DFT results

monoclinic hafnium oxide (space group P21/c, no. 14), S-Sr pair (S_{O}–Sr_{Hf}), charge 0, on the O site with 3 Hf at 2.04 to 2.14 Å, atom: Sr with 6 O at 2.26 to 2.48 Å and 1 S at 2.72 Å, part of the defect by r²SCAN => QTAIM atomic charge of Sr in the ground state 1.56 e
tetragonal strontium titanate (space group I4/mcm, no. 140), Al-H pair (Al_{Ti}–H_{i}), charge 0, atom: Sr with 1 H at 2.40 Å and 12 O at 2.57 to 3.00 Å, 2.4 Å from the defect by r²SCAN => QTAIM atomic charge of Sr in the ground state 1.61 e, shift in the QTAIM atomic charge of Sr from its value in the defect-free crystal -0.02 e
Sr adatom on free-standing O-doped 1H-MoTe2 monolayer (one upper-face Te replaced by O), adsorbed from below by r²SCAN+rVV10 => Bader charge of Sr 1.08 e, μ_Sr (Hirshfeld) 0.59 Bohr magnetons, total spin magnetic moment 2 Bohr magnetons, shortest strontium–tellurium distance 3.22 Å
HfZrO4 (space group Pc), Sc on Hf's site next to Sr on Hf's site, polar orthorhombic phase, Hf and Zr in alternate (001) planes, charge -1, atom: Sr with 8 O at 2.34 to 2.92 Å, part of the defect by r²SCAN => QTAIM atomic charge of Sr in the ground state 1.61 e
single Sr atom on freestanding monolayer 1H-TaS2 with a V_Ta defect, adsorbed from below by rev-vdW-DF2 => Bader charge of Sr 1.50 e, μ_Sr (Hirshfeld) 0.00 Bohr magnetons, total spin magnetic moment 0.0 Bohr magnetons, shortest strontium–sulfur distance 2.72 Å
single Sr atom on free-standing monolayer 1H-MoSe2 with a V_MoSe3 vacancy complex (one Mo and three neighbouring Se, cut from the upper face), adsorbed from below by r²SCAN+rVV10 => Bader charge of Sr 1.48 e, μ_Sr (Hirshfeld) 0.00 Bohr magnetons, total spin magnetic moment 0.0 Bohr magnetons, shortest strontium–selenium distance 3.12 Å, shortest strontium–molybdenum distance 3.22 Å
one Sr atom on a substrate-free InSe single layer with an isolated Se vacancy in the uppermost Se plane, transition-state structure for through-plane migration across the sheet by r²SCAN+rVV10 => Bader charge of Sr 1.37 e, μ_Sr (Hirshfeld) 0.00 Bohr magnetons, total spin magnetic moment 0.0 Bohr magnetons, shortest strontium–selenium distance 3.02 Å, shortest strontium–indium distance 3.07 Å, structural deformation energy of the sheet 4.27 eV